Computed values

According to r2SCAN + T-matrix and Boltzmann transport, Cr on Zn's site in wurtzite ZnO (space group P63mc) (charge +1, 3 unpaired electrons, no free-carrier scattering, averaged over directions) (remark: this method missed its lab check on dopants that give free carriers; the defect's scattering is probably a little low; leaves out scattering by the defect's spin or reorientation) has a number density of defects degrading the 300 K lattice thermal conductivity by 10% of 2.2e+19 per cm³ and a number density of defects degrading the 300 K lattice thermal conductivity by 50% of 3.2e+20 per cm³.
According to PBEsol (partly with r2SCAN force constants) + T-matrix and Boltzmann transport, Sr on Si's site in beta-Si3N4 (space group P63/m) (charge -2, Sr relaxed off the site, like an interstitial beside a vacancy, no free-carrier scattering, averaged over directions) (remark: the same calculation in r2SCAN missed its lab check on dopants that give free carriers; the defect's scattering is probably a little low; this method makes the pure crystal's conductivity far too high; a defect's relative effect may be much too large) has a number density of defects degrading the 300 K lattice thermal conductivity by 10% of 2.6e+18 per cm³ and a number density of defects degrading the 300 K lattice thermal conductivity by 50% of 3.7e+19 per cm³.
According to r2SCAN + T-matrix and Boltzmann transport, W on a lattice site in diamond cubic Si (net charge: -1, unpaired electrons: 1, free-carrier scattering omitted) (remark: this method missed its lab check on dopants that give free carriers; leaves out scattering by the defect's spin or reorientation; sensitive to a small gap between the defect's levels) has a number density of defects degrading the 300 K lattice thermal conductivity by 10% of 1.6e+18 per cm³ and a number density of defects degrading the 300 K lattice thermal conductivity by 50% of 3.6e+19 per cm³.
At the r2SCAN + T-matrix and Boltzmann transport level, Sn on C's site in 3C-SiC (space group F-43m) (charge +3, 3 unpaired electrons, no free-carrier scattering) (remark: this method missed its lab check on dopants that give free carriers; the defect's scattering is probably a little low; leaves out scattering by the defect's spin or reorientation; may not be converged in the phonon mesh) shows a number density of defects degrading the 300 K lattice thermal conductivity by 10% of 2.6e+18 per cm³ and a number density of defects degrading the 300 K lattice thermal conductivity by 50% of 4.3e+19 per cm³.
At the r2SCAN + T-matrix and Boltzmann transport level, a Na-for-Ga substitution in β-Ga₂O₃ (octahedral Ga site, neutral charge state, directionally averaged) (remark: this method missed its lab check; rough, as an atom is too loosely held to be harmonic) shows a number density of defects degrading the 300 K lattice thermal conductivity by 10% of 7.8e+18 per cm³ and a number density of defects degrading the 300 K lattice thermal conductivity by 50% of 1.4e+20 per cm³.
At the r2SCAN + T-matrix and Boltzmann transport level, an O-for-Sb substitution in zinc-blende AlSb (defect charge +1, O in a relaxed off-site position, scattering by free carriers excluded) (remark: this method missed its lab check on dopants that give free carriers; the defect's scattering is probably a little low) shows a number density of defects degrading the 300 K lattice thermal conductivity by 10% of 1.4e+18 per cm³ and a number density of defects degrading the 300 K lattice thermal conductivity by 50% of 1.7e+19 per cm³.